compound, symmetry, system, functional, refractive index at 589 nm with excitons, observed
BaN2Si, "I-42d, no. 122", -, HSE06+BSE, 2.515, -
GaAlN2, P3m1, "+2.4% biaxial strain in the (10-10) plane, other dimensions held", HSE06+BSE, 2.367, -
zinc blende GaN, -, "biaxial ε∥ = -0.8%, (001) plane", HSE06+BSE, 2.531, "unstrained GaN (cubic, F-43m): refractive index = 2.312 (extrapolated to infinite wavelength)"
BeS4Zn3, "I-42m, no. 121", -, HSE06+BSE, 2.570, -
InAl3N4, P3m1, on the lattice of GaAl3N4, G0W0+BSE, 2.269, -
CaGeO3 perovskite, "Pnma, no. 62", "(100) biaxial strain, ε∥ = -2.25%, ε⊥ = 0", G0W0+BSE, 1.916, -
GaLiMgO3, "Imm2, no. 44", same cell size and shape as LiMgInO3, HSE06+BSE, 2.017, -
ordered Sn0.25Ge0.25Si0.5O2, "C2/m, no. 12", -, HSE06+BSE, 1.944, -